Within PBEsol, the (001) surface of NbNi2 [I4/mmm] (7.8 Å film) is found to have a work function φ of 5.12 eV.

Within LDA, Si substituting for Ga (next to 2 As and 2 Sb) in Ga4AsSb3 [P-4m2] (1 in 16) (remark: doubtful: it includes the strain energy of another functional's geometry) is found to have a substitution energy of 1.07 eV.

the barium strontium tin sulfide Ba2Sr2SnS5 [Cm, No. 8] was studied in TASK, where its absorption edge at α = 10 μm⁻¹ equals 2.366 eV, its RI at 589 nm equals 2.543, its RI at 193 nm equals 1.798 and its 193 nm extinction coefficient equals 0.847.

Within MACE-MPA-0 (machine-learned potential), the Sc-Ti-Mn-Ni compound Sc4TiMnNi6 [P-3m1, No. 164] is found to have a bulk modulus B_0 of 116 GPa.

A two-dimensional crystal of InClBr2 [P1, No. 1] (2 layers) was studied in HSE06+D3, where its energy of cleavage equals 0.12 J/m^2.

Within SevenNet-0 (machine-learned potential), Ni3Sn-type La3Al(0001) surface [P6_3/mmc, No. 194] (5.4 Å film) is found to have a surface energy σ of 0.45 J/m^2.

Pd substituting for Rh (next to 6 Rh and 6 Ru) in Ru-Rh-Pt compound Ru3RhPt [P3m1, No. 156] (16.7% Pd) was studied in PBEsol, where its density of electronic states g(E) within roughly 0.4 eV on either side of the Fermi level equals 1.077 states/eV per atom.

Within r2SCAN+rVV10, the neutral Al vacancy (site 1 of 7) in Co-Ni-Al compound Co3Ni4Al7 [Pm, No. 6] (28-atom cell, from the pure elements) is found to have a defect formation enthalpy ΔH_f of 3.09 eV.